Task: estimate the DFT (LDA) result for the neutral point defect $\mathrm{V_{In}}$ (site 3 of 6) in In$_6$AlP$_6$Sb (R3m) (42-site supercell) (remark: doubtful).
Answer: net magnetic moment of the simulation cell (spin only) 0.142 μB and largest single-site spin moment (m$_{max}$) 0.025 μB